Simulation summary

GaN (gallium mononitride), vacancy-H pair (V_Ga–Hᵢ), charge state -2, Cs symmetry by PBEsol at r²SCAN's lattice => H-N bond distance at the defect site 1.049 Å, H...N separation between the hydrogen of the defect and the closest acceptor it points towards 2.525 Å
β-trisilicon tetranitride in P6₃/m, No. 176, Ti-H pair (Ti_Si–Hᵢ), charge state 0, Cs symmetry by HSE06 at r²SCAN's lattice => H-N bond distance at the defect site 1.028 Å